DFT results

| Compound | Symmetry | Case | Functional | Remark | Result |
|---|---|---|---|---|---|
| Y2CoS2Te2O14 | P-1, triclinic | lanthanum-on-yttrium substitution, 1-in-4 replacement | r²SCAN | - | lattice constant a 5.319 Å; lattice constant b 7.866 Å; lattice constant c 8.143 Å; mean distance from the doped site to its 8 nearest neighbours 2.511 Å; change in volume per atom 2.606 % |
| Hf2Ni2Ga | - | (101)-cut slab, approximately 12 Å thick, indexed in the ordered unit cell, with Co on the outermost Ni sites | GGA-PBEsol | - | work function 3.68 eV |
| Sc2Pd3Au4 (001) surface | C2/m, monoclinic | 8.0 Å thick | MGGAC | - | density of states within about 0.2 eV of the Fermi level 0.404 states/eV per atom |
| Pt2NiCu3 | C2/m, monoclinic | palladium-on-platinum substitution, 1-in-12 replacement | WC | doubtful: it includes the strain energy of another functional's geometry | substitution energy 0.20 eV |